Computed values

| Compound | System | Method | Remark | Result |
|---|---|---|---|---|
| amorphous InGaZnO$_4$ (a-InGaZnO$_4$) | O atom (neighbours Ga at 1.85 Å (which has 4 O), Ga at 1.85 Å (3 O), In at 2.14 Å (6 O); 2.84 Å from the defect) at an O vacancy holding one H (charge 0; as H on metal; the missing O was bonded to 1 In, 1 Ga and 2 Zn; nearest metals Ga at 2.0 Å, Zn at 2.2 Å, In at 2.3 Å, Zn at 2.4 Å and In at 3.5 Å) | HSE06 on r2SCAN geometries | a learned potential made the glass; it may ionize in a larger cell; this form is never the stable one in HSE06 | N$_s$↑ − N$_s$↓ in the atom's PAW sphere 0.007 electrons; l = 1 projected spin population in the atom's PAW augmentation sphere 0.038 electrons |
| amorphous In-Ga-O with In:Ga = 1:1 | H atom (neighbours In at 1.77 Å (which has 4 O), In at 1.91 Å (5 O); nearest O at 2.34 and 2.67 Å) at an O vacancy with one H 3.4 Å away (charge 0; as H on metal; the missing O was bonded to 3 In and 1 Ga; the metals nearest to the vacant site are In at 1.6 Å, Ga at 2.2 Å, In at 2.3 Å, In at 3.3 Å and Ga at 3.6 Å) | r2SCAN | a learned potential made the glass; this form is never the stable one in HSE06 | N$_s$↑ − N$_s$↓ in the atom's PAW sphere 0.004 electrons |